Simulation summary

crystal	space group	case	functional	remark	result
AuI	P42/ncm	-	vdW-DF-C09	-	calculated energy band gap 0.94 eV
Fe5Pt3Ni2	P4/mmm	at 2.5 GPa	GGA-PBE	-	net spin moment 1.59 μB per atom
Ge2O8SiZr	C2	-	GGA-PBEsol	-	conduction-band effective mass 0.64 m_0
LaAlTe3	P3m1	-	DFT-LDA	-	conduction-band effective mass 0.17 m_0
NaLiSe2	P63/mmc	-	r²SCAN	-	conduction-band effective mass 0.37 m_0
Al2HfO6Pb	P4/mmm	-	GGA-PBE	-	formation enthalpy -2.46 eV/atom
Ge3O8Si	Immm	-	PBEsol+D3	-	conduction-band effective mass 0.27 m_0
In4NP3	P-43m	-	DFT-LDA	doubtful	near-Fermi-level density of states (DOS, window half-width ≈ 0.2 eV) 0.037 states/eV per atom
GdIr2KSe6	P4/mmm	(001) biaxial strain, ε = +1.2%	GGA-PBE	-	mean atomic volume 24.2 Å3/atom
NbS4Se4W3	P-6m2	-	GGA-PBE	doubtful: it includes the strain energy of another functional's geometry	formation enthalpy -0.72 eV/atom
MoS2Se2Ta	P3m1	-	WC	-	near-Fermi-level density of states (DOS, window half-width ≈ 0.2 eV) 0.437 states/eV per atom
In6AlAs7	R3m	-	PET-MAD-S 1.6+D3(BJ) (machine-learned potential)	-	lowest optical phonon frequency at Γ (imaginary shown as negative) 24.73 cm⁻¹